Calculated properties

ωB97M-V/SMD//B3LYP-D4 with no outer waters run on aqueous [Ga(C₆H₄O₂)₃]³⁻ ion, octahedral, singlet, ligand bound by 6 phenolic O; ligand, in any protonation state: catecholate finished: Wiberg bond order from gallium to the ligand's phenolic O = 0.43